According to rev-vdW-DF2, an ordered monolayer of the carboxylic acid C13H26O2 (R-COOH → RCOO* + ½ H2, R = dodecyl) on bare Ir(111) (3.93 molecules per nm², 1 per cell) (remark: not checked against measurements) has a work function of the uncoated surface of 5.78 eV.

At the rev-vdW-DF2 level, an ordered monolayer of the phosphonic acid C4H11O3P (R-PO(OH)2 → RPO3H* + ½ H2, R = butyl) on clean copper (110) surface (areal density 3.19 nm⁻², 2-molecule supercell) (remark: not checked against measurements) shows a work function of the uncoated surface of 4.73 eV.